Ar diffusion along the Σ11 (113)[1-10] symmetric tilt grain boundary in fcc Rh by RPBE (remark: the same calculation in r2SCAN missed its lab check) → segregation energy referenced to the solute's lowest-energy site in bulk Rh (negative values favor segregation) -1.06 eV